crystal, symmetry, theory, result, observed
Ru3Ga, I4/mmm, MACE-MPA-0 (machine-learned potential), modulus of rigidity (Hill average) 75.91 GPa; Young's modulus (Voigt–Reuss–Hill average) 205.2 GPa; elastic modulus C11 288.0 GPa; elastic modulus C12 191.0 GPa; elastic modulus C13 202.0 GPa; elastic modulus C33 305.0 GPa, -
hexagonal ScAg₅, P6̄2m, PET-OMAD-S (machine-learned potential), modulus of rigidity (Hill average) 34.29 GPa; Young's modulus (Voigt–Reuss–Hill average) 93.08 GPa; elastic modulus C11 159.7 GPa; elastic modulus C12 95.12 GPa; elastic modulus C13 71.89 GPa; elastic modulus C33 179.5 GPa, -
CsVF3, Pm-3m, SevenNet-l3i5 (machine-learned potential), modulus of rigidity (Hill average) 36.90 GPa; Young's modulus (Voigt–Reuss–Hill average) 95.24 GPa; Hill-averaged Poisson ratio 0.290; polycrystalline longitudinal sound velocity 5.060 km/s; shear sound speed (polycrystalline) 2.749 km/s; Debye temperature derived from elastic moduli 359.5 K, -
tetragonal Ge, P4₃2₁2, DFT-PBEsol, modulus of rigidity (Hill average) 47.68 GPa; Young's modulus (Voigt–Reuss–Hill average) 113.5 GPa; total energy with respect to the diamond structure 106.7 meV per atom; Hill-averaged Poisson ratio 0.190; empirical-model Hv 7.200 GPa, "Ge (Fd-3m): shear modulus = 54.8 GPa, Young's modulus = 128 GPa; Ge (diamond, Fd-3m): Poisson's ratio = 0.27 (300 K), Knoop hardness = 800 kgf/mm² (298 K)"
monoclinic Zn₂Pb₂Bi₃As, C2, PET-OMAD-S (machine-learned potential), modulus of rigidity (Hill average) 11.72 GPa; Young's modulus (Voigt–Reuss–Hill average) 31.87 GPa; Hill-averaged Poisson ratio 0.360; polycrystalline longitudinal sound velocity 2.602 km/s; shear sound speed (polycrystalline) 1.217 km/s; Debye temperature derived from elastic moduli 127.5 K, -
tetragonal Hg₄LaCd, P4/mmm, PET-OMAD-S (machine-learned potential), modulus of rigidity (Hill average) 6.19 GPa; Young's modulus (Voigt–Reuss–Hill average) 17.84 GPa; elastic modulus C11 50.75 GPa; elastic modulus C12 47.28 GPa; elastic modulus C13 50.61 GPa; elastic modulus C33 83.99 GPa, -
orthorhombic BiCuHfS₄, Imma, DFT-PBEsol, modulus of rigidity (Hill average) 32.19 GPa; Young's modulus (Voigt–Reuss–Hill average) 84.64 GPa; Hill-averaged Poisson ratio 0.315; polycrystalline longitudinal sound velocity 4.307 km/s; shear sound speed (polycrystalline) 2.241 km/s, -
rhombohedral RbOsF₆, R3̄m, SevenNet-l3i5 (machine-learned potential), modulus of rigidity (Hill average) 7.69 GPa; Young's modulus (Voigt–Reuss–Hill average) 20.45 GPa; elastic modulus C11 34.09 GPa; elastic modulus C12 17.54 GPa; elastic modulus C13 10.93 GPa; elastic modulus C33 33.22 GPa, -
MgY2Zn, Fm-3m, MACE-MPA-0 (machine-learned potential), modulus of rigidity (Hill average) 27.06 GPa; Young's modulus (Voigt–Reuss–Hill average) 67.49 GPa; elastic modulus C11 64.81 GPa; elastic modulus C12 34.28 GPa; elastic modulus C44 39.70 GPa; Hill-averaged Poisson ratio 0.247, -
tetragonal ScZrTi₂Bi₂, I4mm, MACE-MPA-0 (machine-learned potential), modulus of rigidity (Hill average) 35.94 GPa; Young's modulus (Voigt–Reuss–Hill average) 94.83 GPa; elastic modulus C11 107.6 GPa; elastic modulus C12 61.67 GPa; elastic modulus C13 82.97 GPa; elastic modulus C33 141.6 GPa, -
orthorhombic Mo₃Mn₃Ir₃SiGe₂, Imm2, MACE-MPA-0 (machine-learned potential), modulus of rigidity (Hill average) 91.05 GPa; Young's modulus (Voigt–Reuss–Hill average) 242.3 GPa; highest Gamma-point phonon wavenumber of the calculated cell 298.5 cm⁻¹; ΔH_mix relative to MoMnIrSi (F4̄3m) and MoMnIrGe (F4̄3m) 4.251 meV per atom; Hill-averaged Poisson ratio 0.330; polycrystalline longitudinal sound velocity 5.490 km/s, -
rhombohedral ZnVN₂, R3̄m, PET-OMAD-S (machine-learned potential), modulus of rigidity (Hill average) 73.66 GPa; Young's modulus (Voigt–Reuss–Hill average) 200.7 GPa; elastic modulus C11 422.4 GPa; elastic modulus C12 128.0 GPa; elastic modulus C13 171.6 GPa; elastic modulus C33 398.5 GPa, -
orthorhombic Cu₂SiS₂Se, Imm2, PET-OMAD-S (machine-learned potential), modulus of rigidity (Hill average) 31.92 GPa; Young's modulus (Voigt–Reuss–Hill average) 84.90 GPa; Hill-averaged Poisson ratio 0.330; polycrystalline longitudinal sound velocity 5.254 km/s; shear sound speed (polycrystalline) 2.648 km/s; Debye temperature derived from elastic moduli 336.5 K, -
tetragonal Ta₂TiMo₃, P4/mmm, PET-OMat-S (machine-learned potential), modulus of rigidity (Hill average) 29.12 GPa; Young's modulus (Voigt–Reuss–Hill average) 83.27 GPa; elastic modulus C11 294.0 GPa; elastic modulus C12 150.7 GPa; elastic modulus C13 150.8 GPa; elastic modulus C33 287.7 GPa, -
tetragonal ordered YCoSi₀.₂₅Ge₀.₇₅, I4mm, PET-OMat-S (machine-learned potential), modulus of rigidity (Hill average) 50.67 GPa; Young's modulus (Voigt–Reuss–Hill average) 127.4 GPa; highest Gamma-point phonon wavenumber of the calculated cell 341.0 cm⁻¹; ΔH_mix relative to YCoSi (P4/nmm) and YCoGe (P4/nmm) 1.084 meV per atom; Hill-averaged Poisson ratio 0.257; polycrystalline longitudinal sound velocity 4.917 km/s, -
orthorhombic CuGaSiO₄, Imma, MACE-MPA-0 (machine-learned potential), modulus of rigidity (Hill average) 36.86 GPa; Young's modulus (Voigt–Reuss–Hill average) 101.6 GPa; Hill-averaged Poisson ratio 0.379; polycrystalline longitudinal sound velocity 6.037 km/s; shear sound speed (polycrystalline) 2.667 km/s; Debye temperature derived from elastic moduli 411.7 K, -
rhombohedral BaCaBiTaO₆, R3, MACE-MPA-0+D3(BJ) (machine-learned potential), modulus of rigidity (Hill average) 50.00 GPa; Young's modulus (Voigt–Reuss–Hill average) 131.1 GPa; elastic modulus C11 211.3 GPa; elastic modulus C12 102.1 GPa; elastic modulus C13 71.34 GPa; elastic modulus C33 154.0 GPa, -
YCuS2, P2/m, PET-OMat-S (machine-learned potential), modulus of rigidity (Hill average) 35.52 GPa; Young's modulus (Voigt–Reuss–Hill average) 90.54 GPa; Hill-averaged Poisson ratio 0.274; polycrystalline longitudinal sound velocity 5.104 km/s; shear sound speed (polycrystalline) 2.846 km/s; Debye temperature derived from elastic moduli 344.7 K, -
tetragonal PdAuSn₄, P4/mmm, MACE-MPA-0 (machine-learned potential), modulus of rigidity (Hill average) 19.15 GPa; Young's modulus (Voigt–Reuss–Hill average) 52.73 GPa; elastic modulus C11 95.05 GPa; elastic modulus C12 64.44 GPa; elastic modulus C13 53.55 GPa; elastic modulus C33 107.5 GPa, -
tetragonal ordered InP₀.₅As₀.₂₅Sb₀.₂₅, P4̄m2, PET-OMat-S (machine-learned potential), modulus of rigidity (Hill average) 24.70 GPa; Young's modulus (Voigt–Reuss–Hill average) 63.19 GPa; elastic modulus C11 85.56 GPa; elastic modulus C12 19.64 GPa; elastic modulus C13 37.53 GPa; elastic modulus C33 68.96 GPa, -
trigonal BaLaIr, P3m1, PET-MAD-S 1.6 (machine-learned potential), modulus of rigidity (Hill average) 12.86 GPa; Young's modulus (Voigt–Reuss–Hill average) 33.68 GPa; elastic modulus C11 50.33 GPa; elastic modulus C12 26.28 GPa; elastic modulus C13 15.47 GPa; elastic modulus C33 50.89 GPa, -
rhombohedral ordered Cd₀.₄Hg₀.₆Te, R3m, Stillinger-Weber (force field), modulus of rigidity (Hill average) 16.51 GPa; Young's modulus (Voigt–Reuss–Hill average) 43.85 GPa; elastic modulus C11 66.61 GPa; elastic modulus C12 31.53 GPa; elastic modulus C13 29.20 GPa; elastic modulus C33 68.79 GPa, -
tetragonal Li₄BaN₂, I4₁/amd, PET-OMAD-S (machine-learned potential), modulus of rigidity (Hill average) 23.09 GPa; Young's modulus (Voigt–Reuss–Hill average) 60.25 GPa; elastic modulus C11 112.5 GPa; elastic modulus C12 0.94 GPa; elastic modulus C13 32.69 GPa; elastic modulus C33 108.8 GPa, -
triclinic ordered Ag₂SnSe₁.₅S₀.₅Te, P1, DFT-PBEsol, modulus of rigidity (Hill average) 12.77 GPa; Young's modulus (Voigt–Reuss–Hill average) 35.30 GPa; highest Gamma-point phonon wavenumber of the calculated cell 324.6 cm⁻¹; ΔH_mix relative to Ag₂SnSe₂Te (Cmc21) and Ag₂SnS₂Te (Cmc21) -0.307 meV per atom; Hill-averaged Poisson ratio 0.382; polycrystalline longitudinal sound velocity 3.365 km/s, -